DFT results

Calculations on the rubidium copper vanadium chloride Rb₂CuVCl₆ in #164 with r2SCAN+U+rVV10 yield a formation energy of -1.7 eV atom⁻¹. Calculations on the cerium neptunium sulfide CeNpS₄ in #123 with DFT (r2SCAN) yield a formation energy of -1.9 eV atom⁻¹. Calculations on Ba₇Br₂Cl₁₂ in #174 with r2SCAN+rVV10 yield a formation energy of -2.9 eV atom⁻¹. Calculations on La₃FeSn₃ intermetallic in #12 with DFT (r2SCAN) yield a formation energy of -0.7 eV atom⁻¹. Calculations on Ca2Ag5Zn4 in Immm with DFT (r2SCAN) yield a formation energy of -0.2 eV atom⁻¹. Calculations on CaRh₂Al₉ intermetallic in #191 with DFT (r2SCAN) yield a formation energy of -0.5 eV atom⁻¹. With DFT (r2SCAN), we obtain for Co3SnGe2 in P6/mmm a formation energy of -0.1 eV atom⁻¹. Calculations on NiCr11S16 in P-1 with DFT (r2SCAN) yield a formation energy of -1.0 eV atom⁻¹. Calculations on Sc₂FeGa intermetallic in #123 with DFT (r2SCAN) yield a formation energy of -0.3 eV atom⁻¹. Calculations on FrHgAs in P63/mmc with r2SCAN+rVV10 yield a formation energy of -0.4 eV atom⁻¹. With DFT (r2SCAN), we obtain for the nickel zinc germanide NiZnGe in #139 a formation energy of -0.2 eV atom⁻¹. With DFT (r2SCAN), we obtain for Fe₂Ni₆Cu intermetallic in #12 a formation energy of -0.1 eV atom⁻¹. With r2SCAN+U, we obtain for Ge₂VO₆ in #14 a formation energy of -2.0 eV atom⁻¹. Calculations on Mg₄Ir₂Au intermetallic in #139 with DFT (r2SCAN) yield a formation energy of -0.4 eV atom⁻¹. With r2SCAN+rVV10, we obtain for Rb(O2)4F6 in P-1 a formation energy of -0.5 eV atom⁻¹. Calculations on the yttrium copper fluoride YCu₂F₆ in #12 with r2SCAN+U yield a formation energy of -2.8 eV atom⁻¹.